Simulation summary

Calculations on a Bi-on-Pd substitution in VPd3 (#221) (1 in 24) with DFT-r2SCAN (remark: doubtful) yield an energy of substitution of 0.5 eV.
Calculations on a Sn-on-Bi substitution in IrBiS (#29) (1 in 8) with DFT-HSE06 (remark: doubtful: it includes the strain energy of another functional's geometry) yield an energy of substitution of 0.2 eV.
With DFT-PBEsol, we obtain for a Ta-on-Ge substitution in chalcopyrite magnesium germanium arsenide (1 in 8) an energy of substitution of 1.1 eV.
With PET-OMat-S (machine-learned potential), we obtain for a Mo-on-Zr substitution in Hf3ZrN2 (#164) (1 in 6) an energy of substitution of 1.3 eV.
With r²SCAN+rVV10, we obtain for Sn substituting for Ga (next to 1 P and 3 Sb) in Ga8P3As2Sb3 (P3m1) (1 in 24) an energy of substitution of 1.5 eV.
With DFT-r2SCAN, we obtain for a Si-on-Al substitution (next to 6 Al, 4 Cu and 4 Rh) in RhCu2Al3 (#123) (1 in 12) an energy of substitution of 1.1 eV.
Calculations on a Ga-on-Hg substitution in Mg3Cd2HgS6 (#156) (1 in 4) with DFT-HSE06 (remark: doubtful: it includes the strain energy of another functional's geometry) yield an energy of substitution of -0.1 eV.
Calculations on Pb substituting for Na in CsRbNa2Se2 (P4mm) (1 in 8) with DFT (LDA) (remark: doubtful: it includes the strain energy of another functional's geometry) yield an energy of substitution of 2.6 eV.
With r²SCAN+rVV10, we obtain for a Fe-on-Co substitution in RhCo8S8 (#139) (1 in 16) (remark: doubtful: it includes the strain energy of another functional's geometry) an energy of substitution of 0.4 eV.
Calculations on a Ni-on-Cu substitution in Mn2Pd5Cu (#139) (1 in 4) with DFT-PBEsol yield an energy of substitution of 0.4 eV.
Calculations on a Si-on-N substitution (site 1 of 3) in InAl5N3P3 (#156) (1 in 12) with DFT-PBEsol yield an energy of substitution of 4.0 eV.
With DFT-r2SCAN, we obtain for a Cu-on-Fe substitution (next to 4 Fe and 8 Ni) in Fe3Ni5 (#65) (1 in 12) an energy of substitution of 0.3 eV.
With DFT-HSE06, we obtain for a Ru-on-Ga substitution in digallium pentatelluride (#87) (1 in 8) (remark: doubtful: it includes the strain energy of another functional's geometry) an energy of substitution of 2.3 eV.
With SOGGA, we obtain for a Na-on-Sr substitution in SrCa2ZnN (#47) (1 in 6) (remark: doubtful: it includes the strain energy of another functional's geometry) an energy of substitution of 1.0 eV.
With DFT-HSE06, we obtain for a W-on-Mo substitution (site 1 of 4) in TaMo3 (#123) (1 in 24) an energy of substitution of 0.2 eV.
Calculations on a Ga-on-In substitution (site 1 of 3) in AuInBi (#156) (1 in 12) with PET-MAD-S 1.6 (machine-learned potential) yield an energy of substitution of 0.2 eV.
Calculations on a N-on-S substitution in Ti5S4 (#87) (1 in 12) with DFT (LDA) (remark: doubtful: it includes the strain energy of another functional's geometry) yield an energy of substitution of 0.8 eV.
Calculations on a Mn-on-Ti substitution in alpha-PbO2-type titania (1 in 8) with DFT-PBEsol yield an energy of substitution of 4.4 eV.
With DFT-r2SCAN, we obtain for a Zr-on-Ta substitution (site 2 of 2) in SrTa2V2O11 (#8) (1 in 4) (remark: doubtful) an energy of substitution of 1.5 eV.
With PET-OMat-S (machine-learned potential), we obtain for a Se-on-Cl substitution (12-fold site) in Ba2SrCl6 (#189) (1 in 36) an energy of substitution of 3.2 eV.
With GAM, we obtain for a B-on-Zn substitution in MgSc4ZnO8 (#160) (1 in 4) (remark: doubtful: it includes the strain energy of another functional's geometry) an energy of substitution of 1.9 eV.
Calculations on Zn substituting for Al (4-fold site) in BaPt2Al2 (Cmme) (1 in 12) with DFT-r2SCAN yield an energy of substitution of 0.5 eV.
With PET-OMat-S (machine-learned potential), we obtain for a Pb-on-Sn substitution (next to 3 Si and 1 Sn) in Sn5Ge7Si4 (#156) (1 in 15) an energy of substitution of 0.6 eV.
Calculations on an Al-on-Ge substitution in SrRu2Ge2 (#139) (1 in 10) with r²SCAN+rVV10 (remark: doubtful: it includes the strain energy of another functional's geometry) yield an energy of substitution of 0.6 eV.